First-principles data

According to r2SCAN meta-GGA, TaW (010) [Cmme] (11.5 Å film) has a WF of 4.9 eV.
At the r2SCAN meta-GGA level, cubic Na3SbSe4 [I-43m] shows an orientationally averaged electronic relative permittivity ε_r,∞ of 5.276, a directionally averaged long-wavelength refractive index of 2.297 and a refractive index difference n_e − n_o of 0.000.
At the GGA-PBEsol level, HfTiC (11-20) [R3m] (6.3 Å film) shows an average distance from each atom to its closest neighbor of 2.080 angstrom, a film thickness t from the outermost nuclear positions of 4.753 angstrom and a shortest interatomic distance of 2.002 angstrom.
At the RPBE level, HgZnTe2 (11-20) [R3m] (4.4 Å film) shows an electron affinity of 3.2 eV.
According to GGA-PBEsol, Cs3KAg4Ti2Te8 [Amm2] has a mixing energy relative to Cs2Ag2TiTe4 and K2Ag2TiTe4 in the P42/mcm structure of 1.850 meV/atom.
At the PET-OMat-S+D3(BJ) (machine-learned potential) level, CuPt-ordered InAlP2 [R3m] shows a V/N of 23 Å³ per atom.
At the GGA-PBEsol level, the (010) surface of SnS [Pnma] (6.0 Å film) shows an IP of 4.9 eV. Measurements on SnS (Pnma) find an ionisation energy of 4.71 eV (single crystal, 300 K, XPS).
According to GGA-PBEsol, a Se dopant on a S site (4-fold site) in KCu4S3 [P4/mmm] (1 in 12) has a DOS within ~0.4 eV of E_F of 0.497 states/eV per atom.